First-principles data

At the r2SCAN meta-GGA level, trigonal copper vanadium aluminum oxide Cu2VAlO4 [P-3m1, #164] shows a D_calc of 5.367 g/cm³, an avg. NN distance rNN of 1.880 Å, a unit-cell edge length a of 2.886 Å, a length of lattice vector c of 11.54 Å and a V-site bond length averaged over the 6 nearest neighbours of 1.998 Å.